Simulation summary

ScGa2AlN4 (Pm), uniaxial strain ∥ [010]: +2% / GGA-PBE / lattice constant a 5.226 Å / lattice constant b 3.333 Å / lattice constant c 5.643 Å / density 4.517 g/cm³ / mean distance to the nearest neighbour 1.953 Å / shortest distance from Al to its first shell of neighbours 1.889 Å
ordered Sn0.5Ge0.5Te (P4/mmm), +2% biaxial strain parallel to (001) / r²SCAN / lattice constant a 4.459 Å / lattice constant c 6.178 Å / density 6.037 g/cm³ / mean distance to the nearest neighbour 3.089 Å / shortest distance from Te to its first shell of neighbours 3.089 Å / longest distance from Te to its first shell of neighbours 3.153 Å